Simulation summary

We ran PBE0-D3(BJ)//ωB97X-D3(BJ) on the gas-phase dissociative electron attachment e⁻ + Se(vinyl) → Se + C2H3⁻ (remark: not checked against measurements) and found that its thermochemical onset at 0 K is 2.75 eV.
When the gas-phase dissociative electron attachment e⁻ + NiF(dmamp) → NiF⁻ + dmamp (dmamp: 1-dimethylamino-2-methyl-2-propoxo) is calculated with ωB97M-V//ωB97X-D3(BJ) (remark: not checked against measurements; a ground state's spin is unsure; an electronic state is unsure), the thermochemical onset at 0 K is 3.12 eV.